CCSD(T)//ωB97X-D3(BJ) run on gas-phase ion-pair formation e⁻ + CHCl=CHCl → CHClCCl⁺ + H⁻ + e⁻, parent molecule: (Z)-1,2-dichloroethylene (remark: not checked against measurements) finished: 0 K thermochemical threshold energy = 12.64 eV
CCSD(T)//ωB97X-D3(BJ) run on dissociative electron attachment to gas-phase SnH(SiH3) forming SiH3⁻ and SnH (remark: not checked against measurements) finished: 0 K thermochemical threshold energy = 0.78 eV
ωB97M-V//ωB97X-D3(BJ) run on gas-phase ion-pair formation e⁻ + CuCl(CNMe) → Cu(CNMe)⁺ + Cl⁻ + e⁻, CNMe: methyl isocyanide (remark: not checked against measurements) finished: 0 K thermochemical threshold energy = 7.02 eV
PBE0-D3(BJ)//ωB97X-D3(BJ) run on dissociative ionization of gaseous GeFBr into GeF + Br⁺ + 2 e⁻ by electron impact (remark: not checked against measurements) finished: 0 K thermochemical threshold energy = 15.39 eV
PBE0-D3(BJ)//ωB97X-D3(BJ) run on gas-phase ion-pair dissociation e⁻ + RuF2 → RuF⁺ + F⁻ + e⁻ (remark: not checked against measurements) finished: 0 K thermochemical threshold energy = 10.14 eV
B2GP-PLYP-D3(BJ)//ωB97X-D3(BJ) run on gas-phase dissociative electron attachment e⁻ + Ge(NHMe)4 → Ge(NHMe)3 + NHMe⁻ (remark: not checked against measurements) finished: 0 K thermochemical threshold energy = 3.08 eV
PBE0-D3(BJ)//ωB97X-D3(BJ) run on dissociation of an isolated AsOI2 molecule into AsI2 and O⁻ upon capture of a free electron (remark: not checked against measurements) finished: 0 K thermochemical threshold energy = 2.02 eV
ωB97M-V//ωB97X-D3(BJ) run on dissociative attachment process e + MoCl3I → I + MoCl3⁻ in the gas phase (remark: not checked against measurements) finished: 0 K thermochemical threshold energy = -0.61 eV
r2SCAN-D4//ωB97X-D3(BJ) run on dissociative attachment (e + SnF → Sn + F⁻, gas phase) (remark: not checked against measurements; an atom's spin-orbit lowering may be too small) finished: 0 K thermochemical threshold energy = 1.69 eV
CCSD(T)//ωB97X-D3(BJ) run on gas-phase ion-pair dissociation e⁻ + IrOF3 → IrF3⁺ + O⁻ + e⁻ (remark: not checked against measurements; some of this molecule's thresholds have a large triples correction; includes a large, rough spin-orbit shift; a ground state's spin is unsure) finished: 0 K thermochemical threshold energy = 13.56 eV
ωB97M-V//ωB97X-D3(BJ) run on gas-phase dissociative ionization e⁻ + nacnac → CH3NC(CH3)CHCCH3 + NMe⁺ (rearranged) + 2 e⁻, parent molecule: the neutral radical of the N,N'-dimethyl-2,4-pentanediiminato ligand (remark: not checked against measurements) finished: 0 K thermochemical threshold energy = 11.71 eV
B2GP-PLYP-D3(BJ)//ωB97X-D3(BJ) run on gas-phase ion-pair formation e⁻ + iPrCp → C5H4⁻ (SMILES [C]1C=CC=C1) + iPr⁺ + e⁻, parent molecule: isopropylcyclopentadienyl radical (remark: not checked against measurements) finished: 0 K thermochemical threshold energy = 9.87 eV
PBE0-D3(BJ)//ωB97X-D3(BJ) run on dissociative ionization of gaseous SiHBr3 into SiBr3 + H⁺ + 2 e⁻ by electron impact (remark: not checked against measurements) finished: 0 K thermochemical threshold energy = 17.16 eV
PBE0-D3(BJ)//ωB97X-D3(BJ) run on the gas-phase dissociative ionization e⁻ + TiCl(OH)3 → Ti(OH)3⁺ + Cl + 2 e⁻ (remark: not checked against measurements) finished: 0 K thermochemical threshold energy = 11.53 eV
B2GP-PLYP-D3(BJ)//ωB97X-D3(BJ) run on gas-phase dissociative electron attachment e⁻ + Rh(Me-amd)2 → Rh(Me-amd)⁻ + Me-amd, Me-amd: N,N'-dimethylacetamidinato (remark: not checked against measurements; a ground state's spin is unsure) finished: 0 K thermochemical threshold energy = 3.84 eV
PBE0-D3(BJ)//ωB97X-D3(BJ) run on gas-phase Sn(SH)2⁺ production via e⁻ + Sn(SH)3 → Sn(SH)2⁺ + SH + 2e⁻ (remark: not checked against measurements) finished: 0 K thermochemical threshold energy = 10.06 eV
PBE0-D3(BJ)//ωB97X-D3(BJ) run on dissociative ionization of gaseous BOBr into BBr + O⁺ + 2 e⁻ by electron impact (remark: not checked against measurements) finished: 0 K thermochemical threshold energy = 22.15 eV
PBE0-D3(BJ)//ωB97X-D3(BJ) run on dissociative attachment process e + CrO2H2 → O + Cr(O)H2⁻ in the gas phase (remark: not checked against measurements; the double hybrid and the other functionals disagree) finished: 0 K thermochemical threshold energy = 2.40 eV
B2GP-PLYP-D3(BJ)//ωB97X-D3(BJ) run on gas-phase ion-pair dissociation e⁻ + NClBr → NCl⁺ + Br⁻ + e⁻ (remark: not checked against measurements) finished: 0 K thermochemical threshold energy = 8.98 eV
ωB97M-V//ωB97X-D3(BJ) run on gas-phase ion-pair dissociation e⁻ + GaHI2 → GaHI⁺ + I⁻ + e⁻ (remark: not checked against measurements) finished: 0 K thermochemical threshold energy = 7.19 eV
PBE0-D3(BJ)//ωB97X-D3(BJ) run on the gas-phase dissociative ionization e⁻ + CH3CCl3 → CH3CCl2⁺ + Cl + 2 e⁻, parent molecule: 1,1,1-trichloroethane finished: 0 K thermochemical threshold energy = 10.68 eV
B2GP-PLYP-D3(BJ)//ωB97X-D3(BJ) run on dissociative attachment process e + GeCl2I → I + GeCl2⁻ in the gas phase (remark: not checked against measurements) finished: 0 K thermochemical threshold energy = -0.59 eV
PBE0-D3(BJ)//ωB97X-D3(BJ) run on gas-phase dissociative ionization e⁻ + ZnEtPh → ZnPh + C2H5⁺ + 2 e⁻ (remark: not checked against measurements) finished: 0 K thermochemical threshold energy = 10.90 eV
r2SCAN-D4//ωB97X-D3(BJ) run on the gas-phase dissociative ionization e⁻ + Zn(OH)(Me-amd) → Zn(Me-amd)⁺ + OH + 2 e⁻, Me-amd: N,N'-dimethylacetamidinato (remark: not checked against measurements) finished: 0 K thermochemical threshold energy = 10.78 eV
B2GP-PLYP-D3(BJ)//ωB97X-D3(BJ) run on gas-phase dissociative ionization e⁻ + Ru(EtCp)Me(CO)2 → Ru(EtCp)(CO)2⁺ (rearranged) + CH3 + 2 e⁻ (remark: not checked against measurements) finished: 0 K thermochemical threshold energy = 9.03 eV
B2GP-PLYP-D3(BJ)//ωB97X-D3(BJ) run on dissociative ionization of gaseous BeF2 into BeF + F⁺ + 2 e⁻ by electron impact (remark: not checked against measurements) finished: 0 K thermochemical threshold energy = 24.46 eV
CCSD(T)//ωB97X-D3(BJ) run on gas-phase ion-pair formation e⁻ + Se(vinyl)2 → Se(vinyl)⁻ + C2H3⁺ + e⁻ (remark: not checked against measurements) finished: 0 K thermochemical threshold energy = 9.57 eV
ωB97M-V//ωB97X-D3(BJ) run on gas-phase dissociative ionization e⁻ + MoCl4(NCMe)2 → MoCl4(NCMe)⁺ + MeCN + 2 e⁻, NCMe: acetonitrile (remark: not checked against measurements) finished: 0 K thermochemical threshold energy = 8.74 eV
ωB97M-V//ωB97X-D3(BJ) run on gas-phase dissociative electron attachment e⁻ + C6H5Br → C6H4Br⁻ (SMILES Brc1[c]cccc1) + H, parent molecule: bromobenzene (remark: not checked against measurements) finished: 0 K thermochemical threshold energy = 3.05 eV
r2SCAN-D4//ωB97X-D3(BJ) run on dissociative attachment process e + CuClBr → Br + CuCl⁻ in the gas phase (remark: not checked against measurements; the double hybrid and the other functionals disagree) finished: 0 K thermochemical threshold energy = 1.22 eV
CCSD(T)//ωB97X-D3(BJ) run on the gas-phase dissociative ionization e⁻ + TeOCl2 → TeCl2⁺ + O + 2 e⁻ (remark: not checked against measurements) finished: 0 K thermochemical threshold energy = 12.59 eV
PBE0-D3(BJ)//ωB97X-D3(BJ) run on gas-phase dissociative electron attachment e⁻ + SiHMe2 → SiHMe⁻ + CH3 (remark: not checked against measurements) finished: 0 K thermochemical threshold energy = 2.05 eV